We ran r2SCAN+U on Sr2FeTiO6 (P4/mmm) and found that its average QTAIM atomic volume of Sr is 15.3 Å3, its average QTAIM atomic volume of Fe is 6.7 Å3, its average QTAIM atomic volume of Ti is 6.6 Å3 and its average QTAIM atomic volume of O is 12.2 Å3.

When C2 Ge1 N1 Nb4 (P-6m2) is calculated with r2SCAN meta-GGA, the average QTAIM atomic volume of Nb is 12.0 Å3, the average QTAIM atomic volume of Ge is 20.0 Å3, the average QTAIM atomic volume of C is 11.1 Å3 and the average QTAIM atomic volume of N is 12.1 Å3.